According to DFT (PBE), the (001) surface of PdAu2 (I4/mmm) (18.1 Å film) has a workfunction of 5.22 eV.
At the DFT-LDA level, a 2D sheet of ordered GaTe0.5Se0.5 (remark: doubtful) shows an E_vac − E_CBM of 4.32 eV.
According to DFT (PBE), tetragonal RhCuAl4 (I422) (remark: doubtful) has an average DOS within approximately ±0.2 eV of the Fermi level of 0.390 states/eV per atom.
According to HSE06 hybrid DFT, Sr2PbTiO6 (I4/m) has a theoretical E_gap of 3.14 eV.
According to DFT (PBE), tetragonal SrNi2As2 (I4/mmm) has a volume of 18.4 Å3/atom.
At the DFT (PBE) level, neutral interstitial F (F(i)) in orthorhombic ordered Ge0.5Si0.5O2 (Cmmm) (24-atom supercell, referenced to the pure elements) (remark: doubtful: it includes the strain energy of another functional's geometry) shows an energy of formation of 4.24 eV.
At the DFT (PBE) level, Sb substituting for Mo in a sheet of WMoTe4 (1 in 6) shows a workfunction of 4.60 eV.
According to r²SCAN+rVV10, a sheet of GeSb2Se2Te2 (R3m) (2 layers) (remark: doubtful) has an E_vac − E_CBM of 5.66 eV.
According to DFT (PBEsol), orthorhombic Fe5Co (Cmmm) has a volume of 11.0 Å3/atom.
According to DFT (PBE), cubic BaPtP (P2_13) has an average DOS within approximately ±0.4 eV of the Fermi level of 0.389 states/eV per atom.
At the DFT (PBEsol) level, monoclinic ordered Hf0.5Ti0.5S2 (P2/m) (remark: doubtful: the gap is so narrow that the bands may be crossed or inverted) shows a theoretical minimum direct band gap of 0.266 eV.
According to PET-OMAD-S (machine-learned potential), monoclinic ordered Ga0.2Al0.6In0.2Sb (Cm) has a volume of 30.0 Å3/atom.
At the optB88-vdW level, hexagonal NbWS4 (P-6m2) shows an average DOS within approximately ±0.4 eV of the Fermi level of 0.366 states/eV per atom.
According to r2SCAN meta-GGA, the (10-11) surface of SnP3 (R-3m) (10.9 Å film) (remark: doubtful: it includes the strain energy of another functional's geometry) has a γ_surf of 0.40 J/m².
At the DFT (PBEsol) level, a neutral S-on-Se antisite in Zn4S3Se (P3m1) (32-atom cell) shows a theoretical width of the largest electronic gap close to EF of 1.485 eV and a theoretical energy of the lowest unoccupied state relative to the highest occupied state of 1.485 eV.
According to PET-OMAD-S (machine-learned potential), monoclinic ordered SbSn1.75Ge0.25 (P2) has a maximum zone-centre vibrational frequency of the computational cell of 146.4 1/cm.